{"compound": "β-Ga2O3", "space_group": "C2/m", "system": "Pt on Ga's site, on the Ga site with 6 O neighbours at a mean 2.00 Å, net spin 1 μB at charge 0 and 0 μB at charge -1", "method": "r2SCAN meta-GGA", "remark": "one charge would lose its carrier to a band; from an extrapolated curve; such values missed their lab check", "ΔE_rel at q = -1, initial geometry q = 0 [eV]": 1.03, "Huang-Rhys parameter for charge state -1, from the relaxed geometry of charge state 0": 29}
{"compound": "monoclinic HfO2", "space_group": "P21/c", "system": "interstitial Co, net spin 0 μB at charge -1 and 1 μB at charge -2", "method": "DD-r2SCAN", "remark": "one charge is never the lowest (negative U); from an extrapolated curve; such values missed their lab check", "ΔE_rel at q = -2, initial geometry q = -1 [eV]": 1.27}
{"compound": "zinc-blende GaP", "space_group": "F-43m", "system": "Tc on Ga's site, net spin 1 μB at charge +1 and 0 μB at charge 0", "method": "HSE06 hybrid DFT", "remark": "such values missed their lab check", "ΔE_rel at q = +1, initial geometry q = 0 [eV]": 0.09, "Huang-Rhys parameter for charge state +1, from the relaxed geometry of charge state 0": 3.4, "ħω_eff, charge state q = +1, along the +1/0 configuration coordinate [meV]": 24, "ΔE_rel at q = 0, initial geometry q = +1 [eV]": 0.10, "Huang-Rhys parameter for charge state 0, from the relaxed geometry of charge state +1": 3.4, "ħω_eff, charge state q = 0, along the +1/0 configuration coordinate [meV]": 25}
{"compound": "β-silicon nitride", "system": "Pb(Si) center, net magnetization 1 μB (q = -1), 0 μB (q = -2)", "method": "HISS", "remark": "one charge is never the lowest (negative U); it has rearranged away from the named sites; such values missed their lab check", "ΔE_rel at q = -1, initial geometry q = -2 [eV]": 1.40, "ΔE_rel at q = -2, initial geometry q = -1 [eV]": 2.85}
{"compound": "cubic BAs", "space_group": "F-43m", "system": "vacancy of B, net spin 1 μB at charge -2 and 0 μB at charge -3", "method": "DD-r2SCAN", "remark": "such values missed their lab check", "ΔE_rel at q = -2, initial geometry q = -3 [eV]": 0.11, "Huang-Rhys parameter for charge state -2, from the relaxed geometry of charge state -3": 4.7, "ħω_eff, charge state q = -2, along the -2/-3 configuration coordinate [meV]": 23, "ΔE_rel at q = -3, initial geometry q = -2 [eV]": 0.13, "Huang-Rhys parameter for charge state -3, from the relaxed geometry of charge state -2": 5.4, "ħω_eff, charge state q = -3, along the -2/-3 configuration coordinate [meV]": 23}
{"compound": "germanium (Ge)", "system": "Va(Ge) center, net magnetization 1 μB (q = -3), 0 μB (q = -4)", "method": "HISS", "remark": "such values missed their lab check", "ΔE_rel at q = -3, initial geometry q = -4 [eV]": 0.09, "Huang-Rhys parameter for charge state -3, from the relaxed geometry of charge state -4": 7.8, "ħω_eff, charge state q = -3, along the -3/-4 configuration coordinate [meV]": 11, "ΔE_rel at q = -4, initial geometry q = -3 [eV]": 0.12, "Huang-Rhys parameter for charge state -4, from the relaxed geometry of charge state -3": 9.6, "ħω_eff, charge state q = -4, along the -3/-4 configuration coordinate [meV]": 12}
{"compound": "zinc-blende GeSi", "system": "Ag(Ge) center", "method": "r2SCAN with HSE06 band edges", "remark": "unreliable, as a larger cell changes the relaxation energy greatly", "dFC (hole capture, initial charge state -1) [eV]": 0.14, "average phonon energy for hole capture in charge state -1 [meV]": 33}
{"compound": "quartz (silicon dioxide)", "space_group": "P3₂21, #154", "system": "Va(O)–Va(Si) pair, net magnetization 1 μB (q = -1), 0 μB (q = -2)", "method": "r2SCAN meta-GGA", "remark": "it has rearranged away from the named sites; such values missed their lab check", "ΔE_rel at q = -1, initial geometry q = -2 [eV]": 1.07, "Huang-Rhys parameter for charge state -1, from the relaxed geometry of charge state -2": 23, "ħω_eff, charge state q = -1, along the -1/-2 configuration coordinate [meV]": 35, "ΔE_rel at q = -2, initial geometry q = -1 [eV]": 1.35, "Huang-Rhys parameter for charge state -2, from the relaxed geometry of charge state -1": 30, "ħω_eff, charge state q = -2, along the -1/-2 configuration coordinate [meV]": 37}
{"compound": "monoclinic zirconium oxide", "system": "Rh(Zr) center, net magnetization 3 μB (q = +2), 2 μB (q = +1)", "method": "HISS", "remark": "the same atoms are lower as another defect; such values missed their lab check", "ΔE_rel at q = +2, initial geometry q = +1 [eV]": 1.25, "Huang-Rhys parameter for charge state +2, from the relaxed geometry of charge state +1": 31, "ħω_eff, charge state q = +2, along the +2/+1 configuration coordinate [meV]": 35, "ΔE_rel at q = +1, initial geometry q = +2 [eV]": 1.14, "Huang-Rhys parameter for charge state +1, from the relaxed geometry of charge state +2": 26, "ħω_eff, charge state q = +1, along the +2/+1 configuration coordinate [meV]": 38}
{"compound": "IGZO (InGaZnO₄)", "space_group": "P2/m, #10", "system": "Mn(Ga) center, cation-ordered cell, M = 4 μB at charge 0, M = 5 μB at charge -1", "method": "HSE06 hybrid DFT", "remark": "such values missed their lab check", "ΔE_rel at q = 0, initial geometry q = -1 [eV]": 1.44, "Huang-Rhys parameter for charge state 0, from the relaxed geometry of charge state -1": 31, "ħω_eff, charge state q = 0, along the 0/-1 configuration coordinate [meV]": 43, "ħω_eff, charge state q = -1, along the 0/-1 configuration coordinate [meV]": 35, "photoluminescence linewidth at 0 K for recombination of a valence-band hole with the defect in charge state -1 [eV]": 0.55}
{"compound": "4H-silicon carbide", "system": "Va(C)–Va(Si) pair, on a hexagonal C lattice site and a quasi-cubic Si lattice site, total spin moment 0 μB in the -2 charge state and 1 μB in the -3 charge state", "method": "DD-r2SCAN", "remark": "such values missed their lab check", "ΔE_rel at q = -2, initial geometry q = -3 [eV]": 0.49, "Huang-Rhys parameter for charge state -2, from the relaxed geometry of charge state -3": 12, "ħω_eff, charge state q = -2, along the -2/-3 configuration coordinate [meV]": 37, "ΔE_rel at q = -3, initial geometry q = -2 [eV]": 0.50, "Huang-Rhys parameter for charge state -3, from the relaxed geometry of charge state -2": 11, "ħω_eff, charge state q = -3, along the -2/-3 configuration coordinate [meV]": 39}
{"compound": "zircon-type hafnium orthosilicate", "system": "Va(Hf) center, net magnetization 0 μB (q = 0), 1 μB (q = -1)", "method": "HISS", "remark": "a lower electronic state was found; one charge is never the lowest (negative U); such values missed their lab check", "ΔE_rel at q = 0, initial geometry q = -1 [eV]": 3.75, "ΔE_rel at q = -1, initial geometry q = 0 [eV]": 5.29}
{"compound": "HfZrO4", "space_group": "Pc", "system": "Ga on Hf's site, net spin 0 μB at charge -1 and 1 μB at charge -2", "method": "DD-r2SCAN", "remark": "one charge is never the lowest (negative U); from an extrapolated curve; such values missed their lab check", "ΔE_rel at q = -2, initial geometry q = -1 [eV]": 1.16, "Huang-Rhys parameter for charge state -2, from the relaxed geometry of charge state -1": 34}
{"compound": "silicon (Si)", "system": "Ga(Si)–Pt(Si) pair, net magnetization 0 μB (q = +1), 1 μB (q = 0)", "method": "DD-r2SCAN", "remark": "such values missed their lab check", "ΔE_rel at q = +1, initial geometry q = 0 [eV]": 0.13, "Huang-Rhys parameter for charge state +1, from the relaxed geometry of charge state 0": 9.2, "ħω_eff, charge state q = +1, along the +1/0 configuration coordinate [meV]": 14, "ΔE_rel at q = 0, initial geometry q = +1 [eV]": 0.13, "Huang-Rhys parameter for charge state 0, from the relaxed geometry of charge state +1": 9.6, "ħω_eff, charge state q = 0, along the +1/0 configuration coordinate [meV]": 14}
{"compound": "CuAu-I ordered As₂GaIn", "space_group": "P4̄m2, #115", "system": "Ir(Ga) center, net magnetization 0 μB (q = +2), 1 μB (q = +1)", "method": "HISS", "remark": "such values missed their lab check", "ΔE_rel at q = +2, initial geometry q = +1 [eV]": 0.18, "Huang-Rhys parameter for charge state +2, from the relaxed geometry of charge state +1": 14, "ħω_eff, charge state q = +2, along the +2/+1 configuration coordinate [meV]": 12, "ΔE_rel at q = +1, initial geometry q = +2 [eV]": 0.19, "Huang-Rhys parameter for charge state +1, from the relaxed geometry of charge state +2": 14, "ħω_eff, charge state q = +1, along the +2/+1 configuration coordinate [meV]": 13}
{"compound": "gallium(III) nitride (GaN)", "system": "Va(N)–Hᵢ pair, net magnetization 0 μB (q = +2), 1 μB (q = +1)", "method": "HISS", "remark": "one charge is never the lowest (negative U); from an extrapolated curve; such values missed their lab check", "ΔE_rel at q = +1, initial geometry q = +2 [eV]": 1.08}